Calculated properties

Within r2SCAN, the (01-12) surface of L11 PtCu (R-3m) is found to have a r2SCAN-calculated hydrogen adsorption energy ΔE_H of -0.697 eV.
Within r2SCAN, a (211)-oriented surface of cubic Dy4Sb3 (I-43d) (slab: large) is found to have a r2SCAN-calculated hydrogen adsorption energy ΔE_H of -1.132 eV.
Within r2SCAN, a (10-11)-oriented surface of AlB2-type HfB2 (P6/mmm) is found to have a r2SCAN-calculated hydrogen adsorption energy ΔE_H of -1.00 eV.
The (001) surface of Zr8Pd3In (P4/mmm) was studied in r2SCAN, where its r2SCAN-calculated hydrogen adsorption energy ΔE_H equals -0.89 eV, its DFT-r2SCAN OOH adsorption energy equals 2.939 eV and its r2SCAN adsorption energy of H relative to that of OOH equals -3.83 eV.
Within r2SCAN, a (01-12)-oriented surface of trigonal Ti5TaC3 (P-3m1) (slab: large) is found to have a r2SCAN-calculated hydrogen adsorption energy ΔE_H of -1.121 eV.
The (11-23) surface of Zr3N (R-3c) was studied in r2SCAN, where its r2SCAN-calculated hydrogen adsorption energy ΔE_H equals -1.52 eV, its DFT-r2SCAN OH adsorption energy equals -3.226 eV and its r2SCAN adsorption energy of H relative to that of OH equals 1.70 eV.
The (001) surface of Zr4Ga3Ge (Pmm2) was studied in r2SCAN, where its r2SCAN-calculated hydrogen adsorption energy ΔE_H equals -0.47 eV, its r2SCAN-calculated nitrogen adsorption energy ΔE_N equals -1.15 eV and its r2SCAN adsorption energy of H relative to that of N equals 0.68 eV.
Within r2SCAN, a (111)-oriented surface of Cu3Au-type MnNi3 is found to have a r2SCAN-calculated hydrogen adsorption energy ΔE_H of -0.66 eV, a r2SCAN-calculated sulfur adsorption energy ΔE_S of -2.27 eV and a r2SCAN adsorption energy of H relative to that of S of 1.61 eV.
A (001)-oriented surface of tetragonal CuAuSn (I4/mmm) (slab: large) was studied in r2SCAN, where its r2SCAN-calculated hydrogen adsorption energy ΔE_H equals 0.32 eV.
Within r2SCAN, a (10-11)-oriented surface of ZrNiAl-type ScRuSi (slab: large) is found to have a r2SCAN-calculated hydrogen adsorption energy ΔE_H of -1.02 eV.
The (0001) surface of Ba3Co10O17 (R-3m) was studied in r2SCAN, where its r2SCAN-calculated hydrogen adsorption energy ΔE_H equals -0.926 eV.
A (101)-oriented surface of orthorhombic Cu2SnTe3 (Imm2) was studied in r2SCAN, where its r2SCAN-calculated hydrogen adsorption energy ΔE_H equals 0.14 eV, its DFT-r2SCAN CH3 adsorption energy equals 0.61 eV and its r2SCAN adsorption energy of H relative to that of CH3 equals -0.48 eV.
A (110)-oriented surface of tetragonal ReGaGe (I4mm) (slab: large) was studied in r2SCAN, where its r2SCAN-calculated hydrogen adsorption energy ΔE_H equals -0.889 eV.
The (2-1-12) surface of Ta6CN (P-31c) was studied in r2SCAN, where its r2SCAN-calculated hydrogen adsorption energy ΔE_H equals -1.194 eV.
The (110) surface of BaIrO2 (Cmcm) was studied in r2SCAN, where its r2SCAN-calculated hydrogen adsorption energy ΔE_H equals -0.018 eV, its DFT-r2SCAN CO adsorption energy equals -1.38 eV and its r2SCAN adsorption energy of H relative to that of CO equals 1.36 eV.
Within r2SCAN, a (01-12)-oriented surface of rhombohedral NiPd (R-3m) is found to have a r2SCAN-calculated hydrogen adsorption energy ΔE_H of -0.45 eV, a r2SCAN-calculated sulfur adsorption energy ΔE_S of -1.755 eV and a r2SCAN adsorption energy of H relative to that of S of 1.30 eV.
Within r2SCAN, a (130)-oriented surface of post-perovskite CaIrO3 (slab: large) is found to have a r2SCAN-calculated hydrogen adsorption energy ΔE_H of -0.87 eV, a DFT-r2SCAN CH3 adsorption energy of -0.08 eV and a r2SCAN adsorption energy of H relative to that of CH3 of -0.79 eV.
The (10-10) surface of theta-TaN (P-6m2) was studied in r2SCAN, where its r2SCAN-calculated hydrogen adsorption energy ΔE_H equals -1.35 eV.
The (111) surface of FePd2Au (P4/mmm) (slab: large) was studied in r2SCAN, where its r2SCAN-calculated hydrogen adsorption energy ΔE_H equals -0.47 eV, its DFT-r2SCAN CO adsorption energy equals -1.441 eV and its r2SCAN adsorption energy of H relative to that of CO equals 0.98 eV.
Within r2SCAN, the (001) surface of LiCu2O2 (Pnma) is found to have a r2SCAN-calculated hydrogen adsorption energy ΔE_H of 0.36 eV.
A (001)-oriented surface of orthorhombic BaCu3O4 (Cmmm) was studied in r2SCAN, where its r2SCAN-calculated hydrogen adsorption energy ΔE_H equals -0.44 eV.
A (001)-oriented surface of tetragonal TbMn2Si2 (I4/mmm) was studied in r2SCAN, where its r2SCAN-calculated hydrogen adsorption energy ΔE_H equals -0.54 eV, its r2SCAN-calculated nitrogen adsorption energy ΔE_N equals -1.64 eV and its r2SCAN adsorption energy of H relative to that of N equals 1.10 eV.
Within r2SCAN, Hf5ZrN6 (C2/m) (slab: large) is found to have a r2SCAN-calculated hydrogen adsorption energy ΔE_H of -0.74 eV.
Within r2SCAN, the (001) surface of Ta2B (I4/mcm) is found to have a r2SCAN-calculated hydrogen adsorption energy ΔE_H of -1.19 eV, a DFT-r2SCAN OH adsorption energy of -2.279 eV and a r2SCAN adsorption energy of H relative to that of OH of 1.09 eV.